DFT-r2SCAN gives trigonal BaAlSnH (P3m1, trigonal) a hole effective mass mh* harmonically averaged over directions of 0.225 mₑ.